{"formula": "bare Cu(111)", "case": "surface Cu atom (bonded to 9 Cu, and to Al of the adsorbate; level with the adsorbate-free surface's top heavy atom; one of 3 alike) beside the adsorbed product of the step AlMe2* → AlMe* + Me* (earlier: AlMe3 monomer dissociates at its bond to Me), coverage 1.14 per nm²", "xc": "RPBE ΔSCF on r2SCAN+rVV10 geometries", "remark": "its lab check passed, but had no case like this; the product may have lower forms", "Cu 2p3/2 core-level binding energy relative to EF (calibrated against one experimental peak) [eV]": 932.95, "Cu 2p3/2 CLS relative to the substrate component [eV]": 0.14}